{"compound": "amorphous phase of In-Ga-Zn-O with 5:1:6 cation stoichiometry", "system": "O atom (bonded to 3 In and 1 Zn; 3.67 Å from the defect) at interstitial H (charge -1; as a hydroxyl; nearest metals Zn at 2.6 Å, In at 2.7 Å, Ga at 2.8 Å, Zn at 2.8 Å and In at 2.8 Å)", "method": "HSE06 on r2SCAN geometries", "remark": "such values missed their lab check; a learned potential made the glass; it may ionize in a larger cell; metals trap two of the electrons, and in HSE06 such forms are almost never as stable as charge +1", "¹⁷O quadrupole coupling constant (C_Q) [MHz]": 2.87}
{"compound": "F-43m AlSb host with cadmium incorporated at 3.12% of the aluminum lattice positions (5.4×10²⁰ cm⁻³)", "system": "ordered array of charge-neutral dopants, undoped lattice constants from r2SCAN+rVV10", "method": "r2SCAN meta-GGA", "remark": "not checked against measurements", "Δ(E_VBM − EF) on switching on spin-orbit coupling for the pristine host in the rigid-band approximation (RBA) at the same p-type carrier density [eV]": 0.132}